Calculated properties

Q: What does r2SCAN-L give for Cs4SeSO6 in P3m1, trigonal (remark: doubtful: it includes the strain energy of another functional's geometry)?
A: The E$_{mix}$ (ref. Cs$_2$SO$_3$ and Cs$_2$SeO$_3$, both P$\bar{3}$m1) is 1.042 meV/atom.